Computed values

| formula | space group | theory | result | observed |
|---|---|---|---|---|
| dhcp La | P63/mmc | DFT (PBEsol) | ρ 6.708 g/cm³; average nearest-neighbor distance ⟨dNN⟩ 3.632 Å; length of lattice vector a 3.668 Å; c lattice constant 11.80 Å; average La-site bond length (12 nearest neighbors) 3.650 Å | density 6.166 g/cm³ (hexagonal), a = 3.76, c = 12.143 Å (α, 293 K) |
| calcium zinc phosphide CaZn2P2 | P-3m1 | rSCAN | calculated energy gap 1.10 eV | - |